First-principles data

Na2MoOBr5 in I4mm, tetragonal by DD-PBE0 (remark: not the ground state) -> net spin moment 0.11 μ_B/atom